Simulation summary

When diffusion of the pair of substitutional Si and a vacancy on Cu sites along the (211) twin boundary in θ-CuAl2 is calculated with r2SCAN meta-GGA (remark: not checked against measurements), the segregation energy from the same defect in bulk CuAl2 (negative if bound) is -0.53 eV.